Calculated properties

compound & method & remark & result \\
\hline
amorphous Al76Hf13Zr11 oxynitride with 37% N & r²SCAN+rVV10 & a learned potential made the glass; this method failed its lab check; its conductivities tend to be low & diffuson thermal conductivity (Allen-Feldman) at 300 K 1.06 W/m·K; thermal diffusivity κ/(ρc) at 300 K 0.449 mm²/s \\
amorphous Ta$_{16.8}$Hf$_{13.7}$O$_{69.5}$ & r²SCAN+rVV10 & a learned potential made the glass & phonon heat capacity C$_v$(500 K) in the harmonic approximation 0.334 J/(g K); phonon heat capacity C$_v$(600 K) in the harmonic approximation 0.346 J/(g K) \\
amorphous B39N27H23Si11 at 2.801 g/cm³ & r²SCAN+rVV10 & a learned potential made the glass; the glass is under strong stress; this method failed its lab check; its conductivities tend to be low & Allen–Feldman thermal conductivity κ$_{AF}$ at T = 600 K 1.89 W/m·K \\
amorphous Zn$_{23.9}$Ga$_{12.2}$Mg$_{10.8}$O$_{53.1}$ & r²SCAN+rVV10 & a learned potential made the glass & ρ 4.865 g/cm^3; Young modulus 102.817 GPa; mean cation coordination number 4.284; bond length averaged over all bonds 1.960 angstrom; ΔE$_{form}$ -1.967 eV atom⁻¹ \\